Calculated properties

A Se dopant on a S site (site 1 of 3) in MoSTe in P3m1 (substituted fraction x = 1/12) was studied in HSEsol, where its theoretical HOMO-LUMO energy gap ΔEHL equals 0.186 eV. A neutral Bi self-interstitial in Y4Sb3Bi in Pm-3m (32 atoms/cell) was studied in GGA-PBEsol, where its theoretical HOMO-LUMO energy gap ΔEHL equals 0.000 eV. Within HSE06+D3(BJ), a Cl dopant on a Te site (site 2 of 2) in ordered InTe0.5Se0.25S0.25 in R3m (substituted fraction x = 1/8) is found to have a theoretical HOMO-LUMO energy gap ΔEHL of 0.000 eV. Within MS-B86bl, a neutral missing Ge atom (site 5 of 7) in Ge7Si5 in Pm (24 atoms/cell) is found to have a theoretical HOMO-LUMO energy gap ΔEHL of 0.000 eV. Within BEEF-vdW, a Cs dopant on a Rb site in RbMo3S3 in P63/m (substituted fraction x = 1/4) is found to have a theoretical HOMO-LUMO energy gap ΔEHL of 0.000 eV. Within r2SCAN meta-GGA, Ba substituting for La in LaSbP2 in Cm (1 in 9) is found to have a theoretical HOMO-LUMO energy gap ΔEHL of 0.000 eV. A neutral In vacancy (site 5 of 5) in In5GaAs3Sb3 in P3m1 (36-atom cell) was studied in rev-vdW-DF2, where its theoretical HOMO-LUMO energy gap ΔEHL equals 0.000 eV. A Mo dopant on a Si site (site 2 of 2) in kyanite (Al2SiO5) (substituted fraction x = 1/4) was studied in MS-B86bl, where its theoretical HOMO-LUMO energy gap ΔEHL equals 1.780 eV. Within GGA-PBEsol, CsZn4P2As in P4/mmm is found to have a theoretical HOMO-LUMO energy gap ΔEHL of 0.105 eV and a theoretical widest DOS gap near the Fermi level EF of 0.290 eV. Within B3LYP, V substituting for Hf in GeHfO3 in R3m (1 in 9) is found to have a theoretical HOMO-LUMO energy gap ΔEHL of 3.054 eV, a total spin magnetic moment of the cell of 1 μ_B and a maximum local spin moment of 0.826 μ_B. Within r2SCAN meta-GGA, Hf substituting for Ga (2-fold site) in FeGa3 in P42/mnm (1 in 24) (remark: doubtful) is found to have a theoretical HOMO-LUMO energy gap ΔEHL of 0.091 eV. Within DFT-LDA, a neutral missing Si atom (site 2 of 5) in Si4C in C2 (40 atoms/cell) is found to have a theoretical HOMO-LUMO energy gap ΔEHL of 0.000 eV. Zr9Si15Ge2C22 in P3 (closely spaced dopants) was studied in HSE06 hybrid DFT, where its theoretical HOMO-LUMO energy gap ΔEHL equals 0.053 eV and its maximum local spin moment equals 0.000 μ_B. A Li dopant on a Mg site (site 1 of 2) in Mg2Cd3ZnTe6 in Cm (x_Li = 25%) was studied in HSE06 hybrid DFT, where its theoretical HOMO-LUMO energy gap ΔEHL equals 0.000 eV. Hf3TiS2Se6 in P3m1 was studied in rVV10, where its theoretical HOMO-LUMO energy gap ΔEHL equals 0.090 eV. A neutral missing Si atom (site 2 of 8) in SnGe2Si4 in R3m (42 atoms/cell) was studied in DFT-LDA, where its theoretical HOMO-LUMO energy gap ΔEHL equals 0.000 eV.